DFT results

film of CoSi2(111) on KNdTe2(10-14) by r2SCAN+rVV10 with HSE06 band edges (remark: this method failed a lab check: a barrier's change between two metals on one substrate; 4f levels left out) => φ_Bn 0.88 eV, φ_Bp 0.70 eV
Pd5B2/ZnTe(110) metal-semiconductor junction by r2SCAN with HSE06 band edges (remark: this method failed its lab check) => φ_Bn 1.15 eV, φ_Bp 0.80 eV